AsSbSe2Te, freestanding sheet, 2L, θ = 180°, Se atop As / DFT (LDA) (remark: doubtful: the k-points may have missed a band edge, or a crossing of bands) / E_vac − E_CBM: 4.88 eV
Pb2CSi (R3m, no. 160) / DFT-r2SCAN (remark: doubtful: it includes the strain energy of another functional's geometry) / formation enthalpy: 1.08 eV atom⁻¹